compound  system  method  remark  Si-H distance in the transition state (breaking bond) [Å]  magnitude of the transition state's imaginary frequency (rigid slab) [cm-1]  net Bader charge on the adsorbate in the transition state [e]  zero-point correction to the forward barrier [eV]
the reaction SiH2Cl2* → SiHCl2* + H* on Si-terminated PtSi(011) (axes b < a < c) precovered with 4.4 PF3 per nm²  1.58 nm² cell  rev-vdW-DF2  the layer has a lower arrangement that the search missed; the barrier may be too high, as the path starts above the reactants' lowest state; the layer rearranges into a higher form than its reference, and a lower one may exist; the search may have missed a lower arrangement of the layer  1.65  332  -0.18  -0.08